DFT (r2SCAN) predicts that tetragonal B2 C2 La1 (space group No. 127) has a root-mean-square displacement of lanthanum along the c axis at 298 K of 0.064 angstrom, an rms thermal displacement of La atoms normal to the c axis at 298 K of 0.064 angstrom, a root-mean-square displacement of boron along the c axis at 298 K of 0.078 angstrom, an rms thermal displacement of B atoms normal to the c axis at 298 K of 0.057 angstrom, a root-mean-square displacement of carbon along the c axis at 298 K of 0.082 angstrom and an rms thermal displacement of C atoms normal to the c axis at 298 K of 0.055 angstrom.

r²SCAN + spin-orbit coupling gives CuCoPtS4 (space group Imma) (remark: The undoped crystal's own electrons and holes change the coefficient by 10 μV/K or more up to 10¹⁹ per cm³ at 600 K and up to 10²⁰ at 900 K, and the second set's often at heavier doping and lower temperature too. Those values, of which some even have their sign reversed, hang on the gap, and on giving electrons and holes the same relaxation time. r2SCAN usually makes a gap too narrow. HSE06 gives these bands a gap of 1.16 eV) an intrinsic electrical conductivity divided by the relaxation time at 600 K of 0.024 ×10¹⁸ per Ω m s and an intrinsic electrical conductivity divided by the relaxation time at 900 K of 0.42 ×10¹⁸ per Ω m s.